Compound  Case  Functional  Remark  Result
clean Ge(001)-(2×1) apart from the reaction site  reaction AsH* → As* + H* (decomposition of an adsorbed fragment; the group's H moves to a surface Ge atom that is three or more bonds from its site) bridging neighbouring atoms of two dimers in one row (Ge and Ge), lateral cell area of 2.56 nm²  RPBE//r2SCAN+rVV10  r2SCAN+rVV10 missed its lab check on barriers; a spin crossing wasn't calculated; its electronic state is in doubt; other bonds change too; the surface rearranged as it relaxed  activation barrier 1.21 eV; reverse barrier 1.40 eV
otherwise H-saturated Si(001)(2×1)  reaction GeH3SiH3(g) → GeH2SiH3* + H* (dissociative adsorption) at neighbouring atoms of two dimers in one row (bare Si and bare Si), lateral cell area of 2.36 nm²  r2SCAN+rVV10  this method missed its lab check on barriers  activation barrier (from the adsorbed state) 0.05 eV; transition-state energy (relative to the separated reactants) -0.37 eV; reverse barrier 2.38 eV; overall barrier (largest rise from any state to a later one) 0.05 eV
α-cristobalite SiO2(101) with 4.9 NH2 per nm²  etch step (*O)SiF3 + HCl(g) → *OH + SiClF3(g) (HCl breaking the last Si-O back bond; once the site has reacted with 2 HF), 1.63 nm² slab model  HSE06-D3(BJ)//r2SCAN+rVV10 with a ωB97M-V cluster correction  r2SCAN+rVV10 missed its lab check on barriers; a higher saddle may lie on the way; a proton is already shared or passed in the adsorbed state; the surface is metastable, as it has a lower form  activation barrier (from the adsorbed state) 1.85 eV
clean (110) facet of GaSb  etch step HF(g) → F (on 1 Ga) + H (on 1 Sb) (HF splitting its H-F bond, starting over Ga and Sb), 1.58 nm² slab model  HSE06-D3(BJ)//r2SCAN+rVV10  not checked against measurements  activation barrier (from the adsorbed state) 0.63 eV; transition-state energy (relative to the separated reactants) 0.23 eV; reverse barrier 0.56 eV
amorphous Si2N2O with 1.7 NH2, 3.4 OH and 3.4 NH per nm²  etch step (*N)(*O)2Si(NH2) + HF(g) + H2O(g) → (*N)(*O)SiF(NH2) + *OH + H2O(g) (HF breaking the Si-O back bond, with H2O as the proton's relay), at the Si that starts bonded to O at 1.63, O at 1.64, N at 1.71 and N at 1.72 Å, whose 1.63 Å bond breaks, 1.18 nm² cell  r2SCAN+rVV10  this method missed its lab check on barriers; a higher saddle may lie on the way; a lower path may exist; its edge-sharing tetrahedra may be unusually reactive; one patch of a glass that a learned potential made; one site of one small amorphous model; the surface is metastable, as it has a lower form  activation barrier (from the adsorbed state) 1.08 eV; transition-state energy (relative to the separated reactants) -0.64 eV; reverse barrier (from the adsorbed products) 0.66 eV
bare GaN(11-20)  reaction Mg(C5H5)2(g) → MgC5H5* + C5H5* (dissociative adsorption; MgC5H5 goes to the Ga atom and C5H5 to the N atom) at two bonded surface atoms (bare Ga and bare N), lateral cell area of 1.14 nm²  RPBE//r2SCAN+rVV10  r2SCAN+rVV10 missed its lab check on barriers; a higher saddle may lie on the way; a lower path may exist; crowded by its periodic images; one fragment hasn't reached its own site; the saddle covers only a later part of the step; the saddle covers only part of the step  activation barrier (largest rise from a minimum to a saddle) 1.23 eV; reverse barrier (largest rise from a minimum to a saddle) 0.81 eV
otherwise H-covered diamond(111)  reaction NH2* → NH* + H* (decomposition of an adsorbed fragment; the group's H moves to a surface C atom that is two bonds from its site) at two neighbouring top atoms (C-NH2 and bare C), 0.88 nm² cell  rev-vdW-DF2//r2SCAN+rVV10  r2SCAN+rVV10 missed its lab check on barriers  activation barrier 1.18 eV; reverse barrier 1.15 eV
fluorinated wurtzite ZnO(10-10), with 11.9 F per nm²  etch step *ZnF + *O + HF(g) + HF(g) → *ZnF-F + *O-H + HF(g), where F is shared with Zn and Zn (HF splitting its H-F bond over ZnF and O, with a second HF as the proton's relay), at a site with one Zn that starts bonded to O at 1.88, O at 1.93, O at 1.99 and F at 2.05 Å, 1.34 nm² cell  r2SCAN+rVV10  not checked against measurements; a barrierless path may exist; a higher saddle may lie on the way; the saddle covers only a later part of the step; the saddle may be that of another motion; the surface is metastable, as it has a lower form  activation barrier (from the start of the path) 0.01 eV; transition-state energy (relative to the separated reactants) -1.79 eV; overall barrier (largest rise from any state to a later one, desorption included) 0.73 eV
fluorinated monoclinic HfO2(-111), with 18.3 F per nm²  ligand transfer F* + SnCl2 → Cl* + SnFCl, which hands Cl to a top Hf atom (originally bonded to 5 F and 3 O), 1.31 nm² cell  ωB97M-V//r2SCAN+rVV10  r2SCAN+rVV10 missed its lab check on barriers; a lower path may exist; the barrier may be largely the molecule's release from another site; the products lie above the transition state; the saddle covers only part of the step; the starting site has a lower form; the surface is metastable, as it has a lower form  activation barrier (from the adsorbed state) 0.87 eV; transition-state energy (relative to the separated reactants) -0.34 eV
β-Si3N4(0001) with 6.0 NH2 and 6.0 NH per nm²  reaction Ga-N-H* + BCl3 → Ga-N-BCl2* + HCl (next cycle's ligand exchange; following N-H* + GaMe3 → N-GaMe2* + CH4 and then N-GaMe2* + NH3 → N-GaMe(NH2)* + CH4 and then N-GaMe(NH2)* + NH3 → N-Ga(NH2)2* + CH4; the grafted Ga is bonded to one N and one NH2 of the surface), 1.50 nm² cell  HSE06-D3(BJ)//r2SCAN+rVV10  r2SCAN+rVV10 missed its lab check on barriers  activation barrier (from the adsorbed state) 0.97 eV; transition-state energy (relative to the separated reactants) -1.36 eV; reverse barrier (from the adsorbed products) 0.04 eV; overall barrier (largest rise from any state to a later one, desorption included) 1.58 eV
amorphous Ta2O5 surface bearing 4.7 OH groups per nm²  reaction O-H* + O-AlMe2* → (O)2AlMe* + CH4 (later ligand exchange; following O-H* + AlMe3 → O-AlMe2* + CH4; the grafted Al is bonded to one O and one OH of the surface), lateral cell area of 1.27 nm²  r2SCAN+rVV10  this method missed its lab check on barriers; one patch of a glass that a learned potential made  activation barrier 0.96 eV; reverse barrier (from the adsorbed products) 1.26 eV
Al(111) clean surface  reaction H2O → OH* + H* (dissociative adsorption), lateral cell area of 1.10 nm²  RPBE//r2SCAN+rVV10  r2SCAN+rVV10 missed its lab check on barriers  activation barrier (from the adsorbed state) 0.74 eV; transition-state energy (relative to the separated reactants) 0.68 eV; reverse barrier 0.83 eV
clean (110) facet of GaAs  etch step *GaBr + Br2(g) → *GaBr-Br + Br (on 1 As), where Br is shared with Ga (Br2 splitting its Br-Br bond; once the site has reacted with 1 Br2), 1.35 nm² slab model  r2SCAN+rVV10  not checked against measurements; a barrierless path may exist; a higher saddle may lie on the way; a lower path may exist; the molecule first splits at other atoms; the saddle covers only a later part of the step  activation barrier (from the start of the path) 0.78 eV; transition-state energy (relative to the separated reactants) -1.48 eV
amorphous GeSe  reaction Ge-Se + NH3 → Ge-NH2 + H-Se of one molecule with one Ge-Se bond, at one 2.4 Å bond picked as typical, with the attacked Ge bonded to 2 Se and 2 Ge, and the leaving Se to 2 Ge at an angle of 96° to the bond  r2SCAN+rVV10  barely checked against measurements; a learned potential made the glass; other bonds change too; probably about 0.2 eV too low, to judge by coupled cluster on molecules; the highest of 2 saddles; includes the molecule's move from another atom, where it may react more easily; the attacked bond doesn't fully break  activation barrier (from the molecule's lowest state beside the bond) 1.84 eV
(2×1)-reconstructed Si0.5Ge0.5(100) surface with each dimer atom terminated by one hydrogen atom  etch step (*Ge)2(*SiH)Ge• + COF2(g) → (*Ge)2(*SiH)GeF + COF(g) (the dangling bond taking F from COF2), 1.22 nm² slab model  HSE06-D3(BJ)//r2SCAN+rVV10 with a ωB97M-V cluster correction  r2SCAN+rVV10 missed its lab check on barriers; one random arrangement of the alloy; semilocal DFT tends to lower or remove radicals' barriers  activation barrier (from the adsorbed state) 1.63 eV; transition-state energy (relative to the separated reactants) 1.43 eV; reverse barrier (from the adsorbed products) 1.18 eV; overall barrier (largest rise from any state to a later one, desorption included) 1.63 eV
(100) facet of LiF  ligand transfer F* + Si(CH3)3(OCH3) → OCH3* + SiF(CH3)3, which hands OCH3 to a top Li atom (originally bonded to 5 F), A = 1.18 nm² per surface cell  ωB97M-V//r2SCAN+rVV10  r2SCAN+rVV10 missed its lab check on barriers; a lower path may exist; a surface atom is also pulled from its site  activation barrier (from the adsorbed state) 2.26 eV; transition-state energy (relative to the separated reactants) 1.70 eV; reverse barrier (from the adsorbed products) 0.16 eV